Compound  Case  Theory  Remark  ⁶⁷Zn quadrupolar coupling constant C_Q [MHz]
a-InGaZnO4 obtained at a quenching rate of 3 K ps⁻¹  Zn atom (bonded to 4 O; 3.66 Å from the defect) at an O vacancy (charge +2; the missing O was bonded to 1 In and 2 Ga; nearest metals Ga at 2.4 Å, Zn at 2.7 Å, Ga at 2.7 Å, In at 2.8 Å and Zn at 2.8 Å)  HSE06 on r2SCAN geometries  such values missed their lab check; a learned potential made the glass  22.2